First-principles data

cubic K$_{4}$GeSe$_{4}$ (P-43n), point defect Se$_{Ge}$, site 2a at 0 0 0 by r²SCAN+rVV10 with HSE06 band edges -> transition level above valence band (+1/0) 0.67 eV, transition level below conduction band (+1/0) 2.56 eV, transition level above valence band (0/-1) 2.34 eV, transition level below conduction band (0/-1) 0.89 eV, transition level above valence band (-1/-2) 2.68 eV, transition level below conduction band (-1/-2) 0.56 eV
cubic MgS (F-43m), point defect F$_{S}$ by r²SCAN with HSE06 band edges -> unpaired electrons (charge +1) 0.00, unpaired electrons (charge 0) 1, unpaired electrons (charge -1) 0.00
zinc-blende ZnO, point defect V$_{Zn}$ by r²SCAN with HSE06 band edges -> transition level above valence band (-1/-2) 1.44 eV, transition level below conduction band (-1/-2) 0.97 eV
NpOs2 (Fd-3m), (100) surface, ending in Np over 2 Os by r²SCAN -> work function 3.3 eV
FeIr2 (Cmcm), (001) surface, ending in FeIr2 over FeIr2 by r²SCAN -> tensile surface stress averaged over directions 3.1 N/m
rhombohedral AlZnSbTe (R3m), point defect Si$_{Al}$, in the growth that favours it most by r²SCAN+rVV10 with HSE06 band edges -> formation energy with Fermi level at valence band top (charge +1) 0.03 eV, formation energy with Fermi level at valence band top (charge 0) 1.61 eV, formation energy with Fermi level at valence band top (charge -1) 3.18 eV, formation energy with Fermi level at valence band top (charge -2) 5.91 eV
(100)-oriented monoclinic VTi$_{2}$O$_{5}$ surface (C2/c), O-terminated, with Ti beneath, from the bulk band edges by r²SCAN+U -> ionization energy 4.6 eV
Fe$_{0.5}$Zn$_{0.5}$Ta$_{2}$O$_{6}$ (P4$_{2}$/mnm), configurationally random alloy by r²SCAN+U -> volume 12 Å³ per atom